Simulation summary

Q: What does r2SCAN + spin-orbit coupling give for GaCo₂Ca in P6₃/mmc, No. 194?
A: The magnetic anisotropy constant is 0.064 MJ/m³ and the magnetic anisotropy energy is 0.015 meV per magnetic atom.

Task: estimate the HSE06 + spin-orbit coupling result for BiMgSr₂P in Cmc2₁, No. 36.
Answer: undoped Seebeck coefficient (c, 900 K) 6 μV/K

Task: estimate the r²SCAN result for Ru₄Ba₇O₁₅Cl₂ in R3̄m, No. 166.
Answer: Curie Weiss temperature 68 K

Q: What does r²SCAN give for Zr4MnFe3 in P4/mmm?
A: The mean spins with what they induce (Mn) is 2.76 μB.

Task: estimate the r2SCAN + spin-orbit coupling result for Zn₂Au₂Mn in C2/m, No. 12.
Answer: orbital moments (spins along b, Mn) 0.009 μB, orbital moments (spins along [1 0 0.45], Mn) 0.002 μB and orbital moments (spins along [1 0 0.45], Au) 0.023 μB

Q: What does r²SCAN give for La₆N₄Te in Cmcm, No. 63?
A: The volume is 22.3 Å³ per atom.

Task: estimate the r2SCAN+U+rVV10 shifted to the HSE06 gap result for TiUI₆ in C2/m, No. 12.
Answer: refractive index at 589 nm 1.84 and direct absorption at 589 nm 7.3 per μm

Task: estimate the r²SCAN result for BiWSbO6 in C2.
Answer: electron polaron mass 5.0 m_e and hole polaron mass 6.1 m_e

Q: What does HSE06 + spin-orbit coupling give for electrons in Ir2ZnB2 in I4/mmm?
A: The Seebeck coefficient at 600 K (doping 1e+18 per cm³) is 21 μV/K, the Seebeck coefficient at 600 K (doping 1e+19 per cm³) is 20 μV/K, the Seebeck coefficient at 600 K (doping 1e+20 per cm³) is 17 μV/K and the Seebeck coefficient at 600 K (doping 1e+21 per cm³) is -29 μV/K.

Task: estimate the r²SCAN result for Zn₂AgSr₅ in I4/mcm, No. 140.
Answer: magnetic moment 0.00 μB per atom

Q: What does r2SCAN with HSE06 band edges give for the point defect La_Ba in La₂BaO₄ in Fd3̄m, No. 227 (in the growth that favours it most) (remark: further charges may be stable)?
A: The formation energy with Fermi level in mid gap is -0.89 eV.

Q: What does HSE06 + spin-orbit coupling give for BaYAgSe2S in Cmcm?
A: The undoped Seebeck coefficient (900 K) is -255 μV/K.

Q: What does r2SCAN + spin-orbit coupling give for FeMnLaSi₂ in I4̄m2, No. 119?
A: The magnetic anisotropy constant is 0.0080 MJ/m³ and the magnetic anisotropy energy is 0.0022 meV per magnetic atom.

Q: What does r²SCAN give for junitoite (CaZn₂Si₂O₇·H₂O) (at 300 K)?
A: The frequency below which heat is carried (90%) is 122 cm-1.

Q: What does r²SCAN give for the 197Au Mössbauer effect in AuIr₃La₂Si₄ in P4̄m2, No. 115?
A: The quadrupole splitting (Au) is 0.90 mm/s, the field gradient Vzz (Au) is 8.53 ×10²¹ V/m² and the field gradient's asymmetry (Au) is 0.00.

Q: What does r2SCAN+rVV10 give for SiO₂(100) (I4̄2d) covered by orthorhombic Sr₃SiO(100)?
A: The work of separation is 1.79 J/m² and the interface dipole is -1.16 eV.

Q: What does r²SCAN give for the 197Au Mössbauer effect in AuTl₃O₆ in P1̄, No. 2?
A: The quadrupole splitting (Au) is 1.11 mm/s, the field gradient Vzz (Au) is 9.97 ×10²¹ V/m² and the field gradient's asymmetry (Au) is 0.53.

Q: What does r2SCAN + spin-orbit coupling give for CoLa₄LiO₈ in Cmmm, No. 65?
A: The orbital moments (spins along a, Co) is 0.081 μB.

Task: estimate the r2SCAN + spin-orbit coupling result for tetragonal GaNiMn₂.
Answer: magnetic anisotropy constant 0.040 MJ/m³ and magnetic anisotropy energy 0.0064 meV per magnetic atom

Task: estimate the HSE result for AlNiLi₂O₄ in P2/m, No. 10.
Answer: calculated band gap 2.40 eV

Task: estimate the HSE result for Ac3Ga6O14 in P321.
Answer: sizes of the largest moments within atomic spheres (O) 0.20 μB

Q: What does r²SCAN give for PtIrRhCo in P4mm, No. 99?
A: The field gradient Vzz (Co) is -2.30 ×10²¹ V/m², the quadrupole coupling size (Co) is 23.4 MHz, the highest NQR line (Co) is 5.02 MHz, the field gradient Vzz (Ir) is 3.16 ×10²¹ V/m² and the field gradient's asymmetry (Ir) is 0.00.

Task: estimate the r2SCAN with HSE06 band edges result for the point defect Hf_Ba in HfBaN₂ in P4/nmm, No. 129 (remark: further charges may be stable).
Answer: transition level below conduction band (+2/+1) 0.33 eV

Q: What does r²SCAN give for Nb₃Ba₄O₁₀ in I4/mmm, No. 139?
A: The permittivity at 633 nm (ε1) is -0.07 and the permittivity at 633 nm (ε2) is 0.38.